Calculated properties

| Compound | Space group | Case | Theory | Workfunction [eV] |
|---|---|---|---|---|
| NbMo (010) | Cmmm | t_film = 18.4 Å | PBE | 4.48 |